Crystal & Case & Functional & Remark & Intrinsic-atomic-orbital (IAO) charge of Ga (ground state) [e] \\
\hline
Si$_{3}$N$_{4}$/GaN structure with polar interfaces & Ga atom (bonded to 3 N at 1.87 to 1.89 Å and 1 H at 1.95 Å; bonded to the added H; 3.3 Å into the GaN from the interface at the N face (000-1) of GaN) at interstitial H (charge +1; 5.2 Å into the GaN from the interface at the N face (000-1) of GaN) in a stack & HSE06 hybrid DFT & one small model of the interface & 0.87 \\